Crystal & Method & Shortest C-Cu distance (adsorbate C, surface Cu) [Å] & Shortest N-Cu distance (adsorbate N, surface Cu) [Å] & Shortest O-Cu distance (adsorbate O, surface Cu) [Å] & d(C–H) in the adsorbate [Å] & r(C–C) within the adsorbate [Å] & d(C–N) in the adsorbate [Å] \\
\hline
Cu(111) with adsorbed CH₃C(N)(O)N & rev-vdW-DF2 & 2.23 & 1.89 & 2.06 & 1.10 & 1.52 & 1.50 \\